Simulation summary

| Compound | Symmetry | Case | Method | Remark | Common logarithm of the vacancy content per matrix atom that puts half of the C in C–vacancy complexes at 100 °C | Common logarithm of the vacancy content per matrix atom that puts half of the C in C–vacancy complexes at 400 °C | Common logarithm of the vacancy content per matrix atom that puts half of the C in C–vacancy complexes at 800 °C |
|---|---|---|---|---|---|---|---|
| Pd2Si | P-62m | one C atom captured by the Si monovacancy, the lowest of the inequivalent Si sites | PBEsol on rescaled r²SCAN geometries | not checked against measurements | -15.3 | -9.1 | -6.3 |
| IrO2 | P4_2/mnm | one C atom captured by the O monovacancy | RPBE on rescaled r²SCAN geometries | not checked against measurements | -57.0 | -31.6 | -19.7 |
| PtAl2 | Fm-3m | C trapped at a vacancy of Al | PBEsol on rescaled r²SCAN geometries | not checked against measurements; the lowest interstitial has a host atom off its site, which may take a high barrier to reach; in the undisturbed crystal it would dissolve less, bind to vacancies more strongly and perhaps move faster | -7.0 | -3.7 | -2.2 |
| Ta2N | P-31m | one C atom captured by the N monovacancy, the lowest of the inequivalent N sites | PBEsol on rescaled r²SCAN geometries | not checked against measurements; the lowest interstitial has a host atom off its site, which may take a high barrier to reach; in the undisturbed crystal it would dissolve less, bind to vacancies more strongly and perhaps move faster | -28.7 | -15.8 | -9.8 |
| Ti5Si3 | P6_3/mcm | one C atom captured by the Si monovacancy | RPBE on rescaled r²SCAN geometries | not checked against measurements | -4.4 | -3.0 | -2.3 |
| Ru2Al3 | I4/mmm | one C atom captured by the Al monovacancy, the lowest of the inequivalent Al sites | DFT (r2SCAN) | not checked against measurements | -31.6 | -17.7 | -11.3 |
| MoP | P-6m2 | one C atom captured by the P monovacancy | PBEsol on rescaled r²SCAN geometries | not checked against measurements | -63.5 | -35.5 | -22.5 |